First-principles data

We ran transition-state theory on HSE06-D3(BJ)//r2SCAN+rVV10 on the reaction O-H* + Ru(EtCp)2 → O-Ru(EtCp)* + EtCpH (Ru(EtCp)2 = bis(ethylcyclopentadienyl)ruthenium) at a full inhibitor layer of (dimethylamino)trimethylsilane (bound by SiMe3(NMe2) + H* → SiC3H9* + C2H7N; 2.8 per nm²) on amorphous SiO$_2$ with 4.1 OH/nm² (1.45 nm² slab cell, gas phase at 10 Pa) (remark: not checked against measurements; a higher saddle may lie on the way; an unconfirmed saddle; one patch of a glass that a learned potential made; the slab has a lower form; with estimated vibrations) and found that its log10 of the site-normalized net reaction rate in s⁻¹ at 150 °C, with competing channels neglected is -49.2, its log10 of the site-normalized net reaction rate in s⁻¹ at 250 °C, with competing channels neglected is -40.4 and its log10 of the site-normalized net reaction rate in s⁻¹ at 350 °C, with competing channels neglected is -34.4.
When the reaction N-[C3H7Cl2Si]* + HfCp(NMe2)3 → N-Hf(C5H5)(NMe2)2* + [C3H7Cl2Si]NMe2 (HfCp(NMe2)3 = (cyclopentadienyl)tris(dimethylamido)hafnium) at a full inhibitor layer of trichloro(propyl)silane (bound by Si(nPr)Cl3 + H* → SiC3H7Cl2* + HCl; 2.6 per nm²) on amorphous Si3N4 with 4.3 NH2 and 4.3 NH per nm² (1.16 nm² cell, gas at 10 Pa) is calculated with transition-state theory on rev-vdW-DF2//r2SCAN+rVV10 (remark: not checked against measurements; from a constrained structure, not a true saddle; its edge-sharing tetrahedra may be unusually reactive; one patch of a glass that a learned potential made; the final products' energy is unknown; the slab has a lower form; with estimated vibrations), the log10 of the site-normalized net reaction rate in s⁻¹ at 150 °C, with competing channels neglected is -82.3, the log10 of the site-normalized net reaction rate in s⁻¹ at 250 °C, with competing channels neglected is -67.4 and the log10 of the site-normalized net reaction rate in s⁻¹ at 350 °C, with competing channels neglected is -57.3.